DFT results

According to HSE06 hybrid DFT, Br4 Ca1 Mn1 (C2/m) has a calculated band gap of 4.7 eV. At the HSE06 hybrid DFT level, Co1 O3 Rb1 Tl1 (P-1) shows a calculated band gap of 1.4 eV. At the HSE06 hybrid DFT level, Al2 Fe1 Li3 O6 (C2/m) shows a calculated band gap of 3.8 eV. According to HSE06 hybrid DFT, Be2SeS (I-42d) has a calculated band gap of 3.7 eV. According to HSE06 hybrid DFT, F3 H1 Mg1 Rb2 (Immm) has a calculated band gap of 6.0 eV. At the r2SCAN meta-GGA level, BaCaSn3 (Cmcm) shows a calculated band gap of 0.0 eV. According to r2SCAN meta-GGA, B2 Nb1 Rh5 Sc2 (P4/mbm) has a calculated band gap of 0.0 eV. According to r2SCAN meta-GGA, ordered Mg7In0.5Ga0.5 (P4/mmm) has a calculated band gap of 0.0 eV. At the HSE06 hybrid DFT level, As1 P3 (Pm) shows a calculated band gap of 0.4 eV. At the HSE06 hybrid DFT level, C18H20O8P2Pb (C2) shows a calculated band gap of 5.2 eV. According to r2SCAN meta-GGA, CaAg2PdF6 (C2/m) has a calculated band gap of 1.7 eV. According to HSE06 hybrid DFT, MgH2 (magnesium hydride) (Pbca) has a calculated band gap of 3.0 eV. At the HSE06 hybrid DFT level, C16H8F6 (C2/c) shows a calculated band gap of 4.1 eV. At the HSE06 hybrid DFT level, RbBe2P3O10 (C2/c) shows a calculated band gap of 7.6 eV. According to HSE06 hybrid DFT, Ag1 Bi5 Se8 (F-43m) has a calculated band gap of 1.6 eV. According to r2SCAN meta-GGA, Al1 Si1 Y1 (P-6m2) has a calculated band gap of 0.0 eV. At the HSE06 hybrid DFT level, Be1 F4 In1 Tl1 (P21/m) shows a calculated band gap of 2.5 eV. At the r2SCAN+rVV10 level, Nb3SCl7 (P3m1) shows a calculated band gap of 1.0 eV. According to r2SCAN meta-GGA, Cu5 Zn1 (C2/m) has a calculated band gap of 0.0 eV. At the HSE06 hybrid DFT level, Co1 P1 Sr1 Zn1 (P4/nmm) shows a calculated band gap of 0.0 eV. According to HSE06 hybrid DFT, Na1 O4 Rb1 Ru1 (P21/m) has a calculated band gap of 2.6 eV. According to r2SCAN+rVV10, Fr1 S2 Y1 (P63/mmc) has a calculated band gap of 2.5 eV. At the r2SCAN+U level, Fe10 O29 Sr10 (Pmmm) shows a calculated band gap of 0.0 eV. According to HSE06 hybrid DFT, C12H8Cl2N2O5 (P-1) has a calculated band gap of 2.4 eV. At the HSE06 hybrid DFT level, Mg2 Np1 O8 Pt1 (Cmmm) shows a calculated band gap of 0.8 eV. At the HSE06 hybrid DFT level, Np1 O6 Ta1 (C2/m) shows a calculated band gap of 2.5 eV. According to HSE06 hybrid DFT, NOF (nitrosyl fluoride) (P212121) has a calculated band gap of 4.9 eV. According to HSE06 hybrid DFT, Hf1 Se4 V1 (P2/m) has a calculated band gap of 0.0 eV. At the HSE06 hybrid DFT level, C10H6Te2 (P-1) shows a calculated band gap of 2.6 eV. According to HSE06 hybrid DFT, La2 Pd2 Rh1 Sn3 Y1 (Amm2) has a calculated band gap of 0.0 eV. According to HSE06 hybrid DFT, KAsSeS (Cc) has a calculated band gap of 2.3 eV. According to HSE06 hybrid DFT, Cu1 Sc1 Sn1 (P-62m) has a calculated band gap of 0.0 eV.